Ca₄(CN₂)N₂ (Pnma, no. 62), holes; r²SCAN + spin-orbit coupling; highest power factor normalised by the relaxation time at 300 K 9.6 ×10¹⁰ W/(m K² s); highest power factor normalised by the relaxation time at 600 K 12 ×10¹⁰ W/(m K² s); highest power factor normalised by the relaxation time at 900 K 12 ×10¹⁰ W/(m K² s)
GaSnSbO₆ (P3̄1c, no. 163), electrons; HSE06 + spin-orbit coupling; highest power factor normalised by the relaxation time at 300 K 2.0 ×10¹⁰ W/(m K² s); highest power factor normalised by the relaxation time at 600 K 5.5 ×10¹⁰ W/(m K² s); highest power factor normalised by the relaxation time at 900 K 9.8 ×10¹⁰ W/(m K² s)
α-PtO2 (P-3m1), holes; r²SCAN + spin-orbit coupling; highest power factor normalised by the relaxation time at 300 K 28 ×10¹⁰ W/(m K² s); highest power factor normalised by the relaxation time at 600 K 47 ×10¹⁰ W/(m K² s); highest power factor normalised by the relaxation time at 900 K 60 ×10¹⁰ W/(m K² s)
Ba₂GaHP₄O₁₄ (P1̄, no. 2), electrons; HSE06 + spin-orbit coupling; highest power factor normalised by the relaxation time at 300 K 2.9 ×10¹⁰ W/(m K² s); highest power factor normalised by the relaxation time at 600 K 7.8 ×10¹⁰ W/(m K² s); highest power factor normalised by the relaxation time at 900 K 13 ×10¹⁰ W/(m K² s)
BaGa2O4 (Cmc21), holes; r²SCAN + spin-orbit coupling (remark: The holes are so heavy that they may hop rather than move in bands, which the calculation assumes); highest power factor normalised by the relaxation time at 300 K 4.8 ×10¹⁰ W/(m K² s); highest power factor normalised by the relaxation time at 600 K 5.2 ×10¹⁰ W/(m K² s); highest power factor normalised by the relaxation time at 900 K 5.5 ×10¹⁰ W/(m K² s)
Cu2CdGeSe3S (Cm), electrons; HSE06 + spin-orbit coupling; maximum S²σ/τ at 300 K for abs(S) ≥ 100 μV/K 1.3 ×10¹⁰ W/(m K² s); maximum S²σ/τ at 600 K for abs(S) ≥ 100 μV/K 3.6 ×10¹⁰ W/(m K² s); maximum S²σ/τ at 900 K for abs(S) ≥ 100 μV/K 11 ×10¹⁰ W/(m K² s)
ZnInGeAs₃ (Cm, no. 8), holes; r²SCAN + spin-orbit coupling (remark: The undoped crystal's own electrons and holes change the coefficient by 10 μV/K or more up to 10¹⁹ per cm³ at 300 K, up to 10¹⁹ at 600 K and up to 10²⁰ at 900 K, and the second set's often at heavier doping and lower temperature too. Those values, of which some even have their sign reversed, hang on the gap, and on giving electrons and holes the same relaxation time. r2SCAN usually makes a gap too narrow. HSE06 gives these bands a gap of 0.25 eV); highest power factor normalised by the relaxation time at 300 K 5.6 ×10¹⁰ W/(m K² s); highest power factor normalised by the relaxation time at 600 K 20 ×10¹⁰ W/(m K² s); highest power factor normalised by the relaxation time at 900 K 40 ×10¹⁰ W/(m K² s)
CaTiF₆ (calcium hexafluorotitanate) (Fm3̄m, no. 225), electrons; r²SCAN + spin-orbit coupling (remark: The electrons are so heavy that they may hop rather than move in bands, which the calculation assumes); highest power factor normalised by the relaxation time at 300 K 18 ×10¹⁰ W/(m K² s); highest power factor normalised by the relaxation time at 600 K 14 ×10¹⁰ W/(m K² s); highest power factor normalised by the relaxation time at 900 K 9.9 ×10¹⁰ W/(m K² s)
Tl2AlF5 (Cmcm), holes; r²SCAN + spin-orbit coupling; highest power factor normalised by the relaxation time at 300 K 5.9 ×10¹⁰ W/(m K² s); highest power factor normalised by the relaxation time at 600 K 15 ×10¹⁰ W/(m K² s); highest power factor normalised by the relaxation time at 900 K 25 ×10¹⁰ W/(m K² s)
Sr₂AgSbO₆ (P2₁/c, no. 14), electrons; HSE06 + spin-orbit coupling; highest power factor normalised by the relaxation time at 300 K 26 ×10¹⁰ W/(m K² s); highest power factor normalised by the relaxation time at 600 K 35 ×10¹⁰ W/(m K² s); highest power factor normalised by the relaxation time at 900 K 40 ×10¹⁰ W/(m K² s)
CaSnN2 (R-3m), electrons; HSE06 + spin-orbit coupling; highest power factor normalised by the relaxation time at 300 K 1.8 ×10¹⁰ W/(m K² s); highest power factor normalised by the relaxation time at 600 K 5.0 ×10¹⁰ W/(m K² s); highest power factor normalised by the relaxation time at 900 K 8.9 ×10¹⁰ W/(m K² s)
ordered AgGaSe₁.₅S₀.₅ (C2, no. 5), electrons; r²SCAN + spin-orbit coupling; highest power factor normalised by the relaxation time at 300 K 1.4 ×10¹⁰ W/(m K² s); highest power factor normalised by the relaxation time at 600 K 3.8 ×10¹⁰ W/(m K² s); highest power factor normalised by the relaxation time at 900 K 6.8 ×10¹⁰ W/(m K² s)